DFT results

r2SCAN+rVV10 gives the band of the Si-O stretch of OH bonded to Si (mixed with the motion of the slab's own bonds; the lower in wavenumber of 2 such; 4 modes per cell) at the reacting site before the step O-H* + SiMe3(OEt) → O-SiMe2(OEt)* + CH4 on amorphous SiO2 slab bearing 4.1 OH per square nanometer of surface (1.5 nm² supercell) (remark: such values missed their lab check in r2SCAN+rVV10; one small patch, and a learned potential made the glass) a harmonic wavenumber of the band's lowest mode of 917 cm-1, a harmonic wavenumber of the band's highest mode of 998 cm-1, a harmonic wavenumber (as seen by a field normal to the surface) of 992 cm-1 and a harmonic wavenumber (as seen by a field parallel to the surface) of 952 cm-1.